[DFT-HSE06] YNiB₂ [Amm2, #38]: cell volume per atom = 13.6 Å^3/atom
[rVV10] HfPbSe3Te [P3m1]: cell volume per atom = 28.7 Å^3/atom
[DFT-r2SCAN] CoPdSi [F4̄3m, #216]: cell volume per atom = 13.6 Å^3/atom
[r2SCAN+SOC] BaSr₃Zn₂ [P4mm, #99], +1% uniaxial strain along [001]: cell volume per atom = 39.1 Å^3/atom
[BEEF-vdW] PtCoO₂ delafossite: cell volume per atom = 10.8 Å^3/atom
[DFT-PBEsol] Cu2NiPbO4 [P2/m] (remark: not the ground state): cell volume per atom = 12.9 Å^3/atom
[r2SCAN+SOC] Cd₃Be₃Se₄Te₂ [P3m1, #156]: cell volume per atom = 24.7 Å^3/atom
[DFT-r2SCAN] InAlTe₂ [Cm, #8]: cell volume per atom = 32.8 Å^3/atom
[DFT-r2SCAN] BeZn4SeTe4 [Imm2]: cell volume per atom = 26.1 Å^3/atom
[DFT-PBEsol] LiHg₂BSe₄ [I4̄, #82]: cell volume per atom = 22.5 Å^3/atom
[DFT (LDA)] Hg₃ZnS₂Te₂ [Pmm2, #25], +2.4% biaxial strain in the (001) plane: cell volume per atom = 27.7 Å^3/atom
[BLYP] SrLaAgSeTe2 [Cmcm]: cell volume per atom = 33.5 Å^3/atom
[MACE-MPA-0 (machine-learned potential)] ZrSn2 [Fddd]: cell volume per atom = 23.1 Å^3/atom
[EAM (force field)] NiPt₅Fe₂ [I4/mmm, #139]: cell volume per atom = 13.4 Å^3/atom
[DFT-PBEsol] AuPd₂In₃ [P4/mmm, #123]: cell volume per atom = 17.9 Å^3/atom
[DFT (LDA)] Al₂STe₂ [I4₁md, #109]: cell volume per atom = 32.6 Å^3/atom